Crystal, Symmetry, Functional, Formation energy from the elements [eV/atom]
rhombohedral ScAuO₂, R3̄m, r2SCAN+rVV10, -2.46
trigonal MoB₂S₄, P3, r2SCAN+rVV10, -0.68
tetragonal Ge₃Si, P4̄m2, r2SCANh, 0.01
orthorhombic Ag₈BrCl, Amm2, r2SCAN, -0.16